Compound, Symmetry, System, Theory, "Shortest In–O bond length, q = +1 [Å]", "off-center distance of the In dopant, charge state +1 [Å]", "Shortest In–O bond length, q = 0 [Å]", "off-center distance of the In dopant, charge state 0 [Å]", "Shortest In–O bond length, q = -1 [Å]", "off-center distance of the In dopant, charge state -1 [Å]"
ordered Mg0.5Zn0.5O, "Pmc2_1, No. 26", "point defect In_Mg, alloy with an ordered atomic arrangement", DD-RSH-CAM, 2.03, 0.03, 2.08, 0.01, 2.19, 0.09